Computed values

harmonic transition-state theory on optB88-vdW//rev-vdW-DF2 predicts that H loss from adsorbed CNH to give CN* and H* on β-Mo2N(001) with Mo/N termination (remark: the same calculation in rev-vdW-DF2 missed its lab check on barriers) has a log10 of the site-normalized backward rate constant in s⁻¹ at unit coverages, 300 °C of 3.3.
RPBE + harmonic transition-state theory on rescaled r2SCAN geometries and vibrations predicts that Cl migration by the interstitial mechanism in Ta (Im-3m) (remark: not checked against measurements; most of the impurity would be trapped at vacancies, so a measured diffusivity would be lower) has a log₁₀[D(100 °C)/(m² s⁻¹)] of -19.7, a log₁₀[D(400 °C)/(m² s⁻¹)] of -14.0, a log₁₀[D(800 °C)/(m² s⁻¹)] of -11.3, an activation energy for diffusion from the Arrhenius slope at 400 °C of 0.95 eV and a common logarithm of the diffusion frequency factor D₀ in m²/s at 400 °C of -6.8.
HSE06-D3(BJ)//r2SCAN+rVV10 with a CCSD(T) cluster correction gives the reaction PCl3(g) → PCl2* + Cl* (dissociative adsorption) at two bonded surface atoms (bare Si and bare Si) on otherwise H-covered Si(110) (1.25 nm² cell) (remark: not checked against measurements) an E_ads before reaction (negative = bound) of -0.63 eV and a reaction energy with the separated reactants as the zero of energy, to the product of -3.24 eV.
HSE06 on r2SCAN geometries gives an O atom (neighbours In at 2.05 Å (which has 5 O), In at 2.06 Å (4 O), In at 2.17 Å (5 O); 3.0 Å from the defect) at an O vacancy (charge +2; the missing O was bonded to 2 In, 1 Ga and 1 Zn; nearest metals In at 2.4 Å, In at 2.5 Å, Zn at 2.5 Å, Ga at 2.9 Å and Ga at 3.4 Å) in amorphous InGaZnO4 (cooled at 3 K/ps) (remark: such values missed their lab check; a learned potential made the glass) an electric quadrupole coupling constant C_Q of the O-17 nucleus of 6.80 MHz and a quadrupolar asymmetry parameter ηQ of 0.33.
HSE06-D3(BJ)//r2SCAN+rVV10 predicts that the reaction O-[C6H15Si]* + MoCl5 → O-MoCl4* + [C6H15Si]Cl at a full inhibitor layer of (tert-butyl)(dimethylamino)dimethylsilane (bound by SiMe2(tBu)(NMe2) + H* → SiC6H15* + C2H7N; 2.1 per nm²) on a-SiO2 with a surface OH coverage of 4.1 per nm² (cell footprint 1.45 nm²) (remark: not checked against measurements; one patch of a glass that a learned potential made; the slab has a lower form) has a ΔE, separated reactants → adsorbed products of 1.09 eV and a reaction energy to the fully separated products, referenced to the separated reactants of 0.10 eV.
r2SCAN-D4/SMD//B3LYP-D4 gives B-O bond breaking by HF2⁻(aq) in B2O3 modeled as a B(OH)2-OB(OH)2 cluster (1 M etchant, 3 more waters treated explicitly, associative channel) (remark: this method missed its lab check; the change with temperature is unreliable) a log₁₀(k_TST/s⁻¹) per bond (80 °C, [etchant] = 1 M) of 6.1.
r2SCAN+rVV10 predicts that the reaction Sb (adatom) + P (top layer) → Sb (top layer) + P (adatom) (incorporation of an adatom) on clean InP(110) surface (calculated in a cell of 1.47 square nanometers) (remark: includes a rearrangement of the surface; its k-points omit Γ, so the gap may be too wide) has a calculated gap of the thin slab with its surface states (with Sb in the top layer, and the P atom that it displaced as an adatom nearby) of 0.97 eV.
one-shot HSE06 on r2SCAN+rVV10 orbitals and geometries predicts that a freestanding (111)-oriented ZrO2 thin film 6 cation layers thick, cut from the ferroelectric orthorhombic Pca2_1 phase (polar direction [001], 1×2 periodicity, OH⁻/H⁺ adsorbed on the positive/negative surface, 2 of each ion per 92 Å² cell) (remark: not checked against measurements; sensitive to the arrangement of H) has an ionisation energy change ΔIE from the bare film (bulk band-edge reference, two-face average) of -0.86 eV.
r2SCAN+rVV10 gives antipolar orthorhombic Pbca HfO2 with a magnesium cation fraction of 9.38% and a compensating oxygen-vacancy concentration of 4.69% of O sites (fully relaxed, single Hf29Mg3O61 SQS) (remark: not checked against measurements) a relative energy with respect to the ferroelectric Pca2_1 phase of -12.2 meV per formula unit.
r2SCAN+rVV10 gives the reaction Co(HCOO)* + Cl* → Co vacancy + CoCl(HCOO)(g) at a top Co atom (originally bonded to 5 Cl) on (10-14) CoCl2 (simulation cell with a 1.49 nm² cross-section parallel to the surface) (remark: not checked against measurements) an etch product desorption energy of 2.91 eV.
HSE06 on r2SCAN geometries gives the recoil ejection of S from the surface of bare zinc-blende ZnS(110) (S atom 0.01 Å below the topmost atom, with 3 S-Zn bonds to the surface, recoil along the outward surface normal, 1.22 nm² cell, 0 K) (remark: not checked against measurements) an energy to remove a neutral S atom to infinity without relaxation of 6.51 eV.
r2SCAN+rVV10 gives a C atom (bonded to H and 2 C; one of 3 alike) of intact adsorbed pyridine on fluorinated monoclinic HfO2(-111), with 18.3 F per nm² (coverage 0.76 per nm²) (remark: the surface is metastable, as it has a lower form; a bond of the surface opens) a C–H bond length of 1.08 Å, a minimum C–C bond length of 1.38 Å, a longest C–C bond length of 1.39 Å and a Δz above the uppermost heavy atom of the adsorbate-free surface of 2.2 Å.